Simulation summary

compound & system & theory & remark & top-contact Schottky barrier for electrons minus that of the stoichiometric contact [eV] \\
\hline
tetragonal (P4mm) PbTiO3(001) sandwiched between short-circuited Pt(001) electrodes & 17 cation planes thick, ending in PbO, fcc Pt strained to fit the film, abrupt single-domain model, with Ca in place of all the outermost cations at its top interface, polarized toward the top interface & PBEsol on r2SCAN+rVV10 geometries & not checked against measurements; carriers spilled into the film in r2SCAN+rVV10, so barriers and fields reflect a pinned band edge, not the interface & -1.08 \\
shorted metal-ferroelectric-metal structure of Pca2_1 Hf0.5Zr0.5O2(001) with W(110) as top and bottom electrodes & 8 cation layers thick, ordered alloy, bcc W strained to match the film, abrupt interfaces, single domain, polarization relative to cubic fluorite, 1/2 extra F per outermost cation at the top interface, P pointing toward that interface & r2SCAN+rVV10 & not checked against measurements & 0.06 \\
a shorted capacitor of tetragonal (P4mm) BaTiO3 (001) between SrO-ended SrRuO3(001) electrodes & 17 cation planes thick, ending in TiO2, cubic perovskite SrRuO3 strained to fit the film, abrupt single-domain model, with Zr in place of all the outermost cations at its top interface, polarized away from the top interface & TASK on r2SCAN+rVV10 geometries & not checked against measurements; a band edge is near the Fermi level in r2SCAN+rVV10, so carriers may spill into the film & -0.22 \\
shorted thin-film capacitor of wurtzite-structured Al0.67Sc0.33N(0001) with Ti-terminated TiN(111) as top and bottom electrodes & 8 cation planes thick, ordered alloy with zigzag chains of the rarer cation, rock-salt TiN strained to fit the film, abrupt single-domain model, with 1/3 N removed for each outermost cation at its top interface, polarized away from the top interface & r2SCAN+rVV10 & not checked against measurements; the electrode is strained by up to 5.6% & -0.31 \\
(0001)-oriented wurtzite Al0.67Sc0.33N between shorted (111)-oriented aluminum electrodes & 8 cation planes thick, ordered alloy with zigzag chains of the rarer cation, fcc Al strained to fit the film, abrupt single-domain model, with 1 N added for each outermost cation at its top interface, polarized toward the top interface & LDA on r2SCAN+rVV10 geometries & not checked against measurements; an electrode reconstructed; a band edge is near the Fermi level in r2SCAN+rVV10, so carriers may spill into the film; an electrode reconstructed in the reference capacitor & -0.96 \\
shorted metal-ferroelectric-metal structure of Pca2_1 Hf0.5Zr0.5O2(001) with Mo(110) as top and bottom electrodes & 8 cation layers thick, ordered alloy, bcc Mo strained to match the film, abrupt interfaces, single domain, polarization relative to cubic fluorite, 1/2 extra F per outermost cation at the top interface, P pointing toward that interface & LDA on r2SCAN+rVV10 geometries & not checked against measurements & 0.33 \\
shorted metal-ferroelectric-metal structure of Pca2_1 Hf0.5Zr0.5O2(111) with Ru(0001) as top and bottom electrodes & 6 cation planes thick, ordered alloy, hcp Ru strained to fit the film, abrupt single-domain model, polarization counted from cubic fluorite, with 1/2 O removed and 1/2 F added for each outermost cation at its top interface, polarized toward the top interface & r2SCAN+rVV10 & not checked against measurements & -0.13 \\
shorted PbTiO3 FeCAP (P4mm phase, (001) orientation) with RuO2-terminated SrRuO3(001) on both sides & 17 cation planes thick, ending in PbO, cubic perovskite SrRuO3 strained to fit the film, abrupt single-domain model, with Sr in place of all the outermost cations at its top interface, polarized away from the top interface & TASK on r2SCAN+rVV10 geometries & not checked against measurements; sensitive to spin; a band edge is near the Fermi level in r2SCAN+rVV10, so carriers may spill into the film; a band edge is near the Fermi level in r2SCAN+rVV10, so carriers may spill into the film in the reference capacitor & 0.31 \\
(0001)-oriented wurtzite Al0.67Sc0.33N between shorted (111)-oriented platinum electrodes & 8 cation planes thick, ordered alloy with zigzag chains of the rarer cation, fcc Pt strained to fit the film, abrupt single-domain model, with 1/3 N removed for each outermost cation at its top interface, polarized away from the top interface & PBEsol on r2SCAN+rVV10 geometries & not checked against measurements & -0.21 \\
a shorted capacitor of polar (Pca21) Hf0.5Zr0.5O2 (001) between Ti-ended TiN(111) electrodes & 8 cation planes thick, ordered alloy, rock-salt TiN strained to fit the film, abrupt single-domain model, polarization counted from cubic fluorite, with Ti in place of all the outermost cations at its top interface, polarized away from the top interface & r2SCAN+rVV10 & not checked against measurements; the film became distorted at an interface; the reference film became distorted at an interface & 0.43 \\